Computed values

Within r2SCAN meta-GGA, ordered Al<sub>0.625</sub>In<sub>0.375</sub>P<sub>0.5</sub>As<sub>0.25</sub>Sb<sub>0.25</sub> (Cm, No. 8) is found to have a reciprocal of the direction-averaged inverse hole effective mass of 0.242 m_e. Within r2SCAN meta-GGA, AgI<sub>2</sub>LiO<sub>6</sub> (P3, No. 143) is found to have a reciprocal of the direction-averaged inverse hole effective mass of 1.833 m_e. YSc<sub>2</sub>InN<sub>4</sub> (yttrium scandium indium nitride) (I4/mmm, No. 139) was studied in DFT (PBEsol) (remark: doubtful: two programs disagree under PBEsol), where its reciprocal of the direction-averaged inverse hole effective mass equals 0.430 m_e. Within r2SCAN meta-GGA, LaYCl6 (P-6) (remark: doubtful) is found to have a reciprocal of the direction-averaged inverse hole effective mass of 1.808 m_e. Within DFT (PBEsol), ordered AlP<sub>0.2</sub>As<sub>0.8</sub> (I-4, No. 82) is found to have a reciprocal of the direction-averaged inverse hole effective mass of 0.257 m_e, a G<sub>H</sub> of 40.59 GPa, a Young's modulus (Voigt–Reuss–Hill average) of 103.2 GPa, an elastic stiffness coefficient c<sub>11</sub> of 120.8 GPa and an elastic stiffness coefficient c<sub>12</sub> of 47.68 GPa. ordered CdZnSn<sub>0.5</sub>Ge<sub>0.5</sub>O<sub>4</sub> (Pmm2, No. 25) was studied in PW91 (remark: doubtful), where its reciprocal of the direction-averaged inverse hole effective mass equals 2.699 m_e. ordered LiZn<sub>0.75</sub>Cd<sub>0.25</sub>As (P-43m, No. 215) was studied in DFT (PBE), where its reciprocal of the direction-averaged inverse hole effective mass equals 0.080 m_e, its G<sub>H</sub> equals 36.85 GPa, its Young's modulus (Voigt–Reuss–Hill average) equals 89.68 GPa, its Γ-point frequency of the computational cell's topmost phonon branch equals 353.1 cm⁻¹, its ΔE<sub>mix</sub> vs. F-43m LiCdAs and F-43m LiZnAs equals 6.389 meV/atom and its VRH Poisson's ratio equals 0.217. Within GLLB-SC, a 2D sheet of ordered GaSe<sub>0.5</sub>S<sub>0.5</sub> (P6<sub>3</sub>mc, No. 186) (1L nanosheet) is found to have a reciprocal of the direction-averaged inverse hole effective mass of 3.211 m_e. Within r2SCAN meta-GGA, HfO<sub>12</sub>Si<sub>3</sub>Zr<sub>2</sub> (P2, No. 3) is found to have a reciprocal of the direction-averaged inverse hole effective mass of 2.546 m_e and a ΔE<sub>mix</sub> vs. P2 HfSiO<sub>4</sub> and P2 ZrSiO<sub>4</sub> of -1.122 meV/atom. ordered ZnTe<sub>0.25</sub>Se<sub>0.75</sub> (P-43m, No. 215) was studied in DFT (PBEsol), where its reciprocal of the direction-averaged inverse hole effective mass equals 0.198 m_e, its G<sub>H</sub> equals 27.31 GPa, its Young's modulus (Voigt–Reuss–Hill average) equals 71.23 GPa, its Γ-point frequency of the computational cell's topmost phonon branch equals 204.1 cm⁻¹ and its ΔE<sub>mix</sub> vs. F-43m ZnTe and F-43m ZnSe equals 18.04 meV/atom. Ba<sub>4</sub>Zr<sub>3</sub>PbO<sub>12</sub> (barium zirconium lead oxide) (Im-3m, No. 229) was studied in DFT-LDA (remark: doubtful), where its reciprocal of the direction-averaged inverse hole effective mass equals 1.157 m_e. Within r2SCAN+D3(BJ), a 2D sheet of AgP<sub>2</sub>SbSe<sub>6</sub> (C2, No. 5) (2-layer slab) is found to have a reciprocal of the direction-averaged inverse hole effective mass of 1.024 m_e.